{"formula": "Zr3Ta2C5", "sg": "#12", "case": "(100) surface, 4.7 Å film", "xc": "r2SCAN", "mean distance to the nearest neighbour [Å]": 2.067, "distance between the film's outermost nuclei [Å]": 3.609, "shortest distance between two atoms [Å]": 1.994}
{"formula": "VCr", "case": "(010) film, about 10 Å thick ({110} on the underlying cubic axes), with Fe for the outermost Cr", "xc": "PBEsol", "mean distance to the nearest neighbour [Å]": 2.423, "distance from a replaced site to the nearest atom of the rest of the film [Å]": 2.355}
{"formula": "BiInTe3", "sg": "#11", "case": "isolated sheet, 2 layers", "xc": "HSE06+D3", "mean distance to the nearest neighbour [Å]": 2.790, "height between the outermost atoms [Å]": 12.80, "mean spacing of the layers [Å]": 7.777}
{"formula": "Sr2Cu6As5", "sg": "#139", "case": "(101) surface, 8.2 Å film", "xc": "r2SCAN", "mean distance to the nearest neighbour [Å]": 2.501, "distance between the film's outermost nuclei [Å]": 8.338, "shortest distance between two atoms [Å]": 2.351}
{"formula": "Cs2LaAgI6", "case": "(10-10) slab, about 7 Å thick, with Cl for the outermost I", "xc": "PBEsol", "mean distance to the nearest neighbour [Å]": 3.071, "height between the outermost atoms [Å]": 4.062, "distance from a replaced site to the nearest atom of the rest of the film [Å]": 2.659}
{"formula": "Hf5Mn4Fe", "sg": "P4/mmm", "case": "(110) surface, 8.8 Å film", "xc": "r2SCAN", "mean distance to the nearest neighbour [Å]": 2.678, "distance between the film's outermost nuclei [Å]": 7.079, "shortest distance between two atoms [Å]": 2.595}
{"formula": "BaMgAgGe2", "sg": "#119", "case": "(100) surface, 4.5 Å film", "xc": "r2SCAN", "mean distance to the nearest neighbour [Å]": 2.729, "distance between the film's outermost nuclei [Å]": 3.286, "shortest distance between two atoms [Å]": 2.457}
{"formula": "HgSbTeI", "sg": "#8", "case": "(010) surface, 4.2 Å film", "xc": "HSE06", "mean distance to the nearest neighbour [Å]": 2.719, "distance between the film's outermost nuclei [Å]": 4.070, "shortest distance between two atoms [Å]": 2.685}
{"formula": "Sc2Zr2Ag", "sg": "I4/mmm", "case": "(110) surface, 6.7 Å film", "xc": "r2SCAN", "mean distance to the nearest neighbour [Å]": 2.949, "distance between the film's outermost nuclei [Å]": 4.518, "shortest distance between two atoms [Å]": 2.892}
{"formula": "CoPt2Ni", "sg": "R-3m", "case": "(11-20) surface, 6.7 Å film", "xc": "r2SCAN", "mean distance to the nearest neighbour [Å]": 2.527, "distance between the film's outermost nuclei [Å]": 5.301, "shortest distance between two atoms [Å]": 2.385}
{"formula": "PdAu2Sn2", "sg": "C2/c", "case": "(001) surface, 13.1 Å film", "xc": "r2SCAN", "mean distance to the nearest neighbour [Å]": 2.733, "distance between the film's outermost nuclei [Å]": 11.99, "shortest distance between two atoms [Å]": 2.666}
{"formula": "Cr3Pd2", "case": "(110) film, about 8 Å thick, with Ta for the outermost Cr", "xc": "PBEsol", "mean distance to the nearest neighbour [Å]": 2.400, "height between the outermost atoms [Å]": 6.414, "distance from a replaced site to the nearest atom of the rest of the film [Å]": 2.468}
{"formula": "Fr2NaAsBr6", "sg": "Fm-3m", "case": "(110) surface, 11.7 Å film", "xc": "HSE06", "mean distance to the nearest neighbour [Å]": 2.883, "distance between the film's outermost nuclei [Å]": 11.88, "shortest distance between two atoms [Å]": 2.445}
{"formula": "TiMoSi", "sg": "#62", "case": "(001) surface, 16.1 Å film", "xc": "r2SCAN", "mean distance to the nearest neighbour [Å]": 2.514, "distance between the film's outermost nuclei [Å]": 14.39, "shortest distance between two atoms [Å]": 2.457}
{"formula": "La2ScAg", "sg": "#99", "case": "(110) surface, 5.0 Å film", "xc": "r2SCAN", "mean distance to the nearest neighbour [Å]": 2.960, "distance between the film's outermost nuclei [Å]": 2.859, "shortest distance between two atoms [Å]": 2.717}
{"formula": "NbMo8", "sg": "#139", "case": "(110) surface, 20.0 Å film", "xc": "r2SCAN", "mean distance to the nearest neighbour [Å]": 2.698, "distance between the film's outermost nuclei [Å]": 17.81, "shortest distance between two atoms [Å]": 2.661}
{"formula": "KN3", "sg": "#166", "case": "(11-20) surface, 4.1 Å film", "xc": "HSE06", "mean distance to the nearest neighbour [Å]": 1.549, "distance between the film's outermost nuclei [Å]": 2.022, "shortest distance between two atoms [Å]": 1.172}
{"formula": "AlSiO3", "sg": "P-31m", "case": "(10-10) surface, 4.1 Å film", "xc": "HSE06", "mean distance to the nearest neighbour [Å]": 1.691, "distance between the film's outermost nuclei [Å]": 2.747, "shortest distance between two atoms [Å]": 1.662}
{"formula": "MgLaAgSi2", "sg": "#119", "case": "(100) surface, 8.5 Å film", "xc": "r2SCAN", "mean distance to the nearest neighbour [Å]": 2.617, "distance between the film's outermost nuclei [Å]": 7.238, "shortest distance between two atoms [Å]": 2.337}
{"formula": "Ag4Cu5", "sg": "P-1", "case": "(001) surface, 11.6 Å film", "xc": "r2SCAN", "mean distance to the nearest neighbour [Å]": 2.550, "distance between the film's outermost nuclei [Å]": 10.77, "shortest distance between two atoms [Å]": 2.453}
{"formula": "Cs2ZrCl4Br2", "sg": "#12", "case": "(110) surface, 12.7 Å film", "xc": "HSE06", "mean distance to the nearest neighbour [Å]": 2.754, "distance between the film's outermost nuclei [Å]": 10.52, "shortest distance between two atoms [Å]": 2.441}
{"formula": "Mg2LaSnGe", "case": "(100) film, about 9 Å thick, with Al for the outermost Mg", "xc": "PBEsol", "mean distance to the nearest neighbour [Å]": 2.785, "height between the outermost atoms [Å]": 7.324, "distance from a replaced site to the nearest atom of the rest of the film [Å]": 2.540}
{"formula": "TiPd7Cu4", "sg": "#164", "case": "(10-10) surface, 3.7 Å film", "xc": "r2SCAN", "mean distance to the nearest neighbour [Å]": 2.469, "distance between the film's outermost nuclei [Å]": 2.426, "shortest distance between two atoms [Å]": 2.405}
{"formula": "half-Heusler ZrIrAs", "case": "(110) surface, 8.6 Å film", "xc": "r2SCAN", "mean distance to the nearest neighbour [Å]": 2.562, "distance between the film's outermost nuclei [Å]": 6.573, "shortest distance between two atoms [Å]": 2.481}